Simulation summary

We ran DFT-r2SCAN on gamma-Y2Si2O7 (P21/c) and found that its mean longitudinal polar phonon is 71 meV.